Computed values

Formula & Symmetry & System & Theory & ΔE_sub [eV] \\
\hline
tetragonal HfO₂ & - & Te at the Hf position (Te_Hf), 1 in 16 & DFT-HSE06 & 9.41 \\
Ga₃In₄P₆As & Imm2 & Sn at the P position (Sn_P) (site 6 of 6), 1 in 12 & DFT-r2SCAN & 1.83 \\
Ca2Y3S6 & C2/m & N substituting for S (site 2 of 2), 1 in 18 & MACE-MPA-0 (machine-learned potential) & 1.37 \\
CuRhSe₄ & P2/m & Mn at the Cu position (Mn_Cu), 1 in 4 & DFT-r2SCAN & -0.92 \\